| Compound | Case | Functional | Energy of the next electron configuration found above the lowest (1.3 Å apart) [eV] | Energy of the next electron configuration found above the lowest (1.8 Å apart) [eV] | Energy of the next electron configuration found above the lowest (2 Å apart) [eV] |
|---|---|---|---|---|---|
| aluminum–nickel neutral-atom pair in isolation | best candidate found for the electronic ground state | scalar-relativistic r²SCAN | 0.84 | 0.68 | 0.07 |